Calculations on TiWCN [R3m] (at 3 GPa) with r²SCAN yield a lattice constant a of 3.037 Å, a c-axis lattice parameter of 15.03 Å, a ρ of 10.70 g cm⁻³, a mean nearest-neighbor separation of 2.123 Å, a shortest center-to-vertex distance in the C coordination polyhedron of 2.085 Å and a first-shell C bond distance (max.) of 2.120 Å.